Computed values

CaTb3Sc4Te8 (R-3m)
functional: r²SCAN, for the best-conducting or the mean polarisation
remark: above a zero of ε1 at 2.03 eV that is too damped to count
ħω_p of the lowest plasmon (most conductive polarisation or polarisation average): 16.14 eV

ordered MgCuSn0.5Ge0.5 (P-4m2)
functional: r²SCAN+rVV10, for the best-conducting or the mean polarisation
ħω_p of the lowest plasmon (most conductive polarisation or polarisation average): 2.15 eV

CdSc8Hf3Zr4N16 (R3m)
functional: r²SCAN, for the best-conducting or the mean polarisation
ħω_p of the lowest plasmon (most conductive polarisation or polarisation average): 2.10 eV

Sr2IrO4 (I41/acd)
functional: r²SCAN, for the best-conducting or the mean polarisation
ħω_p of the lowest plasmon (most conductive polarisation or polarisation average): 1.22 eV

Li5SiSb4 (P4/m)
functional: r²SCAN, for the best-conducting or the mean polarisation
ħω_p of the lowest plasmon (most conductive polarisation or polarisation average): 14.90 eV

Hf3Te2 (I4/mmm)
functional: r²SCAN, for the best-conducting or the mean polarisation
remark: above a zero of ε1 at 0.90 eV that is too damped to count
ħω_p of the lowest plasmon (most conductive polarisation or polarisation average): 18.27 eV

Li3CaPt2SnBi (P-4m2)
functional: r²SCAN, for the best-conducting or the mean polarisation
remark: above a zero of ε1 at 1.82 eV that is too damped to count
ħω_p of the lowest plasmon (most conductive polarisation or polarisation average): 12.64 eV

NbMo2Ga (P4_2/mmc)
functional: r²SCAN, for the best-conducting or the mean polarisation
remark: above a zero of ε1 at 0.65 eV that is too damped to count
ħω_p of the lowest plasmon (most conductive polarisation or polarisation average): 20.93 eV

Co3GeSi5 (P3m1)
functional: r²SCAN, for the best-conducting or the mean polarisation
remark: above a zero of ε1 at 1.83 eV that is too damped to count
ħω_p of the lowest plasmon (most conductive polarisation or polarisation average): 20.90 eV

Zr2CN (P63/mmc)
functional: r²SCAN, for the best-conducting or the mean polarisation
remark: above a zero of ε1 at 1.79 eV that is too damped to count
ħω_p of the lowest plasmon (most conductive polarisation or polarisation average): 14.37 eV

RuAl6Ge2 (P-62m)
functional: r²SCAN, for the best-conducting or the mean polarisation
remark: above a zero of ε1 at 1.24 eV that is too damped to count
ħω_p of the lowest plasmon (most conductive polarisation or polarisation average): 17.54 eV

NbSiSb (P4/nmm)
functional: r²SCAN, for the best-conducting or the mean polarisation
remark: above a zero of ε1 at 0.45 eV that is too damped to count
ħω_p of the lowest plasmon (most conductive polarisation or polarisation average): 19.16 eV

Sr3La4C14 (Immm)
functional: r²SCAN, for the best-conducting or the mean polarisation
ħω_p of the lowest plasmon (most conductive polarisation or polarisation average): 2.21 eV

MgCu2 (Fd-3m), wavelength: 800, thickness: 10
functional: PBEsol, for the best-conducting or the mean polarisation
ħω_p of the lowest plasmon (most conductive polarisation or polarisation average): 11.22 eV

CuMg2Se6 (Pnnm), wavelength: 555, thickness: 200
functional: r²SCAN+rVV10, for the best-conducting or the mean polarisation
remark: above a zero of ε1 at 0.71 eV that is too damped to count
ħω_p of the lowest plasmon (most conductive polarisation or polarisation average): 18.53 eV

LiHf3N4 (I4/mmm)
functional: r²SCAN, for the best-conducting or the mean polarisation
ħω_p of the lowest plasmon (most conductive polarisation or polarisation average): 1.97 eV